First-principles data

Within r²SCAN+SOC, the (10-10) facet of Bi₂PdCa₆ in P-62m, #189 (film thickness 14.5 Å) is found to have a DOS within ~0.2 eV of E_F of 0.554 states/eV per atom.
The (010) facet of Ba₂N₂F in C2/c, #15 (film thickness 4.1 Å) was studied in r2SCAN, where its DOS within ~0.2 eV of E_F equals 0.439 states/eV per atom.
The (0001) facet of Al₃Zn₄ in P6₃/m, #176 (film thickness 11.5 Å) was studied in HLE17 (remark: doubtful), where its DOS within ~0.2 eV of E_F equals 0.363 states/eV per atom.
The (0001) facet of LaMg₃ in P6₃/mmc, #194 (film thickness 5.2 Å) was studied in PBEsol, where its DOS within ~0.2 eV of E_F equals 1.116 states/eV per atom.
Within r2SCAN, the (110) surface of Sc4CoCu3 in P4/mmm (6.7 Å film) is found to have a DOS within ~0.2 eV of E_F of 0.811 states/eV per atom, a degree of spin polarisation around E_F of -2.13 % and a largest local spin magnetic moment μ_spin of 1.408 μB.
Ni₃GeSe₄ in I-42m, #121 was studied in HISS, where its DOS within ~0.2 eV of E_F equals 0.501 states/eV per atom.
The (100) facet of Bi₂HgSn₂ in P-1, #2 (film thickness 17.6 Å) was studied in PBEsol, where its DOS within ~0.2 eV of E_F equals 0.487 states/eV per atom.
The (001) facet of CaCs₄F₅ in I4/m, #87 (film thickness 4.5 Å) was studied in LDA (remark: doubtful), where its DOS within ~0.2 eV of E_F equals 0.171 states/eV per atom.
The (10-10) surface of Mg4AuZn3 in R-3m (5.3 Å film) was studied in LDA, where its DOS within ~0.2 eV of E_F equals 0.402 states/eV per atom.
The (001) surface of Fe2Ge in I4/mmm (11.6 Å film) was studied in r2SCAN, where its DOS within ~0.2 eV of E_F equals 0.706 states/eV per atom, its degree of spin polarisation around E_F equals -46.18 % and its largest local spin magnetic moment μ_spin equals 2.755 μB.
Ru2RhCo3 in P3m1 was studied in HSE06, where its DOS within ~0.2 eV of E_F equals 0.500 states/eV per atom, its degree of spin polarisation around E_F equals -2.02 % and its largest local spin magnetic moment μ_spin equals 2.243 μB.
Within PBEsol, the (10-10) facet of AlLa₆Te₂ in P-62m, #189 (film thickness 14.9 Å) is found to have a DOS within ~0.2 eV of E_F of 1.347 states/eV per atom.
Within PBEsol, a (10-11) film of Mn3Sn2 (about 9 Å thick, with Ga for the outermost Sn) (remark: doubtful) is found to have a DOS within ~0.2 eV of E_F of 0.834 states/eV per atom, a degree of spin polarisation around E_F of -0.12 % and a largest local spin magnetic moment μ_spin of 2.641 μB.
Within PBEsol, ZnCo₃ in R-3m, #166 is found to have a DOS within ~0.2 eV of E_F of 1.030 states/eV per atom, a Fermi-surface average of v_F of 2.851 10⁵ m/s, a degree of spin polarisation around E_F of -59.97 %, a Hill-averaged shear modulus G_H of 79.54 GPa, a modulus of elasticity (Hill average) of 210.4 GPa and an elastic modulus C11 of 346.7 GPa.
The (010) facet of double perovskite RhLa₂MgO₆ (film thickness 5.6 Å) was studied in PBEsol, where its DOS within ~0.2 eV of E_F equals 0.467 states/eV per atom, its degree of spin polarisation around E_F equals -86.31 % and its largest local spin magnetic moment μ_spin equals 0.459 μB.
Within HSE06, the (10-10) surface of Sc2Rh4ZnSn in R-3m (3.8 Å film) is found to have a DOS within ~0.2 eV of E_F of 0.265 states/eV per atom.
The (001) facet of GaAg₆Au₅ in Immm, #71 (film thickness 6.0 Å) was studied in LDA (remark: doubtful), where its DOS within ~0.2 eV of E_F equals 0.375 states/eV per atom.
Zn₄Ag in C2/m, #12 was studied in HSE06, where its DOS within ~0.2 eV of E_F equals 0.221 states/eV per atom.
Ni3Sn in Pmmn was studied in PBEsol, where its DOS within ~0.2 eV of E_F equals 0.636 states/eV per atom.
Within TM, AlCuFeTi in F-43m, #216 is found to have a DOS within ~0.2 eV of E_F of 0.777 states/eV per atom and a Fermi-surface average of v_F of 3.249 10⁵ m/s.
The (001) facet of Sn₂CuBa in Cmcm, #63 (film thickness 9.2 Å) was studied in LDA, where its DOS within ~0.2 eV of E_F equals 0.587 states/eV per atom.
Pd₆Sb₂P in P-62m, #189 was studied in r2SCAN, where its DOS within ~0.2 eV of E_F equals 0.542 states/eV per atom.
Within PBEsol, Zn₂Ag₂MgSr in P-3m1, #164 is found to have a DOS within ~0.2 eV of E_F of 0.409 states/eV per atom.
Within HSE06, the (010) surface of RhNiCu2 in C2/m (6.4 Å film) is found to have a DOS within ~0.2 eV of E_F of 0.265 states/eV per atom, a degree of spin polarisation around E_F of -5.62 % and a largest local spin magnetic moment μ_spin of 1.193 μB.
A (001) slab of TiGe (ca. 9 Å thick) was studied in PBEsol, where its DOS within ~0.2 eV of E_F equals 0.504 states/eV per atom.
The (010) surface of Ba2IrO3 in Immm (6.0 Å film) was studied in r2SCAN, where its DOS within ~0.2 eV of E_F equals 0.535 states/eV per atom.
Within r2SCAN, the (001) facet of Ag₂Pd in Pnma, #62 (film thickness 9.1 Å) is found to have a DOS within ~0.2 eV of E_F of 0.309 states/eV per atom.
Within HSEsol, the (100) facet of In₅Ti₂Zr in I4/mmm, #139 (film thickness 8.5 Å) is found to have a DOS within ~0.2 eV of E_F of 0.552 states/eV per atom.
Within PBEsol, the (110) surface of NiCuAl2 in Fm-3m (4.1 Å film) is found to have a DOS within ~0.2 eV of E_F of 0.342 states/eV per atom.
Within PBEsol, the (100) surface of CuZn2Al in I4/mmm (7.5 Å film) (remark: doubtful) is found to have a DOS within ~0.2 eV of E_F of 0.439 states/eV per atom.
VCr in Imma was studied in PBEsol, where its DOS within ~0.2 eV of E_F equals 0.797 states/eV per atom and its Fermi-surface average of v_F equals 4.235 10⁵ m/s.
A (100) slab of CuAuZr (ca. 8 Å thick) was studied in r2SCAN, where its DOS within ~0.2 eV of E_F equals 0.679 states/eV per atom.